Simulation summary

compound  space group  case  functional  remark  result
Hf7Co6  R-3m  on the lattice of Nb7Co6  r²SCAN+rVV10  -  density of states within about 0.4 eV of the Fermi level 0.781 states/eV per atom
SiTe2 (silicon ditelluride)  No. 205  -  r²SCAN  -  density of states within about 0.4 eV of the Fermi level 0.536 states/eV per atom
Pd4In3Sn3  No. 13  -  r²SCAN+D3(BJ)  -  density of states within about 0.4 eV of the Fermi level 0.350 states/eV per atom
ordered Ga1.25Al0.75NSb  No. 160  -  optB88-vdW  -  density of states within about 0.4 eV of the Fermi level 0.258 states/eV per atom
NbMoSiC3  P3m1  -  SCAN  -  density of states within about 0.4 eV of the Fermi level 0.337 states/eV per atom
BaTl2O4  No. 63  +1% [001] uniaxial strain  GGA-PBEsol  -  density of states within about 0.4 eV of the Fermi level 0.244 states/eV per atom; energy relative to the unstrained cell 0.430 meV/atom; uniaxial stress, positive in tension 0.930 GPa
SrY2S3  No. 164  P3m1 ordering, 33% unlike pairs  WC  doubtful: a label or description may not fit the structure that was computed  density of states within about 0.4 eV of the Fermi level 0.359 states/eV per atom
HgSnBi2  No. 225  -  HSE  -  density of states within about 0.4 eV of the Fermi level 0.497 states/eV per atom
VCoGe  No. 62  +2% biaxial strain parallel to (100)  MS2  -  density of states within about 0.4 eV of the Fermi level 0.811 states/eV per atom
ordered SrNiSn0.5Si1.5  No. 8  -0.75% [100] uniaxial strain  SG4  -  density of states within about 0.4 eV of the Fermi level 0.455 states/eV per atom
Nb2MoAl  No. 225  -  r²SCAN  -  density of states within about 0.4 eV of the Fermi level 0.839 states/eV per atom
Ag2Cu2O3  No. 141  9 GPa  PBEsol+SOC  doubtful  density of states within about 0.4 eV of the Fermi level 0.430 states/eV per atom; largest spin moment on one atom 0.112 μB
La9Fe2Sn3  No. 164  -  SG4  -  density of states within about 0.4 eV of the Fermi level 0.774 states/eV per atom
VWS3Se  No. 156  8 GPa  rVV10  -  density of states within about 0.4 eV of the Fermi level 0.312 states/eV per atom; spin polarisation near the Fermi level -26.01 %; largest spin moment on one atom 0.685 μB
Cu6MgGe  No. 38  -  HSE  -  density of states within about 0.4 eV of the Fermi level 0.218 states/eV per atom
Nb2C (niobium subcarbide)  No. 62  -  GGA-PBEsol  -  density of states within about 0.4 eV of the Fermi level 0.475 states/eV per atom